crystal  space group  case  functional  remark  calculated electronic band gap [eV]
C$_{2}$HfSi  R3m  strained +3.38% in shear between [11$\bar{2}$0] and [1$\bar{1}$00]  PBE  doubtful: the k-points may have missed a band edge, or a crossing of bands  1.1